Computed values

## Ge2P2Te5 (P-3m1), on the lattice of Ge2As2Te5
HSE06 results
theoretical E<sub>g</sub>: 0.43 eV

## LiCuHfBr6 (R3)
HSE06 results
theoretical E<sub>g</sub>: 3.07 eV